- GeSe2, sheet, two layers, parallel, Se over Se: r2SCAN+D3(BJ) interlayer binding energy Eb of the two sheets 0.193 J/m2
- InSe, sheet, two layers, turned 180°, Se over Se: PBE+D3(BJ) interlayer binding energy Eb of the two sheets 0.185 J/m2
- S2Zr, sheet, two layers, turned 180°, S over Zr: DFT (LDA) interlayer binding energy Eb of the two sheets 0.257 J/m2
- InTe, sheet, two layers, parallel, Te over In: PBE+D3(BJ) interlayer binding energy Eb of the two sheets 0.305 J/m2
- Ge2S5SbSc, sheet, two layers, parallel, S over Sc: rVV10 interlayer binding energy Eb of the two sheets 0.347 J/m2
- Bi2GeSeTe3, sheet, two layers, turned 180°, Se over Bi: r2SCAN+rVV10 (remark: doubtful: it includes the strain energy of another functional's geometry) interlayer binding energy Eb of the two sheets 0.267 J/m2
- S2W, sheet, two layers, turned 180°, S over S: rev-vdW-DF2 interlayer binding energy Eb of the two sheets 0.236 J/m2
- GaInSeTe, sheet, two layers, turned 180°, Se over Te: MACE-MPA-0+D3(BJ) (machine-learned potential) interlayer binding energy Eb of the two sheets 0.209 J/m2
- MoTe2, sheet, two layers, turned 180°, Te over Mo: DFT (LDA) interlayer binding energy Eb of the two sheets 0.249 J/m2
- GaInSSe, sheet, two layers, parallel, S over a hollow: PBE+D3(BJ) interlayer binding energy Eb of the two sheets 0.291 J/m2
- GaS, sheet, two layers, parallel, S over S: PET-OMAD-S+D3(BJ) (machine-learned potential) interlayer binding energy Eb of the two sheets 0.299 J/m2
- AsBrZn2, sheet, two layers, turned 180°, Br over Br: PBE+D3(BJ) interlayer binding energy Eb of the two sheets 0.275 J/m2
- Bi2Te2Se, sheet, two layers, parallel, Te over Te: PET-MAD-S 1.6+D3(BJ) (machine-learned potential) interlayer binding energy Eb of the two sheets 0.184 J/m2
- BiSbTe3, sheet, two layers, parallel, Te over a deeper Te: PET-MAD-S 1.6+D3(BJ) (machine-learned potential) interlayer binding energy Eb of the two sheets 0.337 J/m2
- BiS4SbSn, sheet, two layers, turned 180°, S over S: rev-vdW-DF2 interlayer binding energy Eb of the two sheets 0.164 J/m2
- PtO2, sheet, two layers, parallel, O over O: MACE-MPA-0+D3(BJ) (machine-learned potential) interlayer binding energy Eb of the two sheets 0.437 J/m2
- In2S3, sheet, two layers, parallel, S over a deeper S: PBE+D3(BJ) interlayer binding energy Eb of the two sheets 0.340 J/m2
- S2Sn, sheet, two layers, turned 180°, S over Sn: DFT (LDA) interlayer binding energy Eb of the two sheets 0.173 J/m2
- S2V, sheet, two layers, turned 180°, S over V: DFT (LDA) (remark: doubtful) interlayer binding energy Eb of the two sheets 0.301 J/m2
- Bi2Te3, sheet, two layers, parallel, Te over Te: SevenNet-0+D3(BJ) (machine-learned potential) interlayer binding energy Eb of the two sheets 0.274 J/m2
- ClZr, sheet, two layers, parallel, Cl over Zr: PBE+D3(BJ) interlayer binding energy Eb of the two sheets 0.323 J/m2
- InS, sheet, two layers, parallel, S over In: PBE+D3(BJ) interlayer binding energy Eb of the two sheets 0.289 J/m2
- GaSe, sheet, two layers, parallel, Se over Se: PBEsol+D3(BJ) interlayer binding energy Eb of the two sheets 0.316 J/m2
- BeSiCS, sheet, two layers, parallel, S over Be: PBE+D3(BJ) interlayer binding energy Eb of the two sheets 0.487 J/m2
- SSeSn, sheet, two layers, turned 180°, Se over Se: rev-vdW-DF2 interlayer binding energy Eb of the two sheets 0.271 J/m2
- CGe, sheet, two layers, turned 180°, C over Ge: DFT (LDA) interlayer binding energy Eb of the two sheets 0.239 J/m2
- BiSbSe2Te, sheet, two layers, turned 180°, Se over Se: rVV10 interlayer binding energy Eb of the two sheets 0.230 J/m2
- Bi2GeTe4, sheet, two layers, turned 180°, Te over a deeper Te: rev-vdW-DF2 interlayer binding energy Eb of the two sheets 0.298 J/m2
- SSb2SeTe, sheet, two layers, parallel, Te over S: PBE+D3(BJ) interlayer binding energy Eb of the two sheets 0.235 J/m2
- C, sheet, two layers, parallel, C over a hollow: r2SCAN+rVV10 interlayer binding energy Eb of the two sheets 0.318 J/m2
- Ga2SeS, sheet, two layers, parallel, S over Ga: PET-OMat-S+D3(BJ) (machine-learned potential) interlayer binding energy Eb of the two sheets 0.288 J/m2
- SbScTe3, sheet, two layers, turned 180°, Te over Te: PBE+D3(BJ) interlayer binding energy Eb of the two sheets 0.265 J/m2